DFT-PBE run on ordered Sr0.5Ba0.5ZrO3 [I-42m] finished: calculated smallest direct gap = 3.492 eV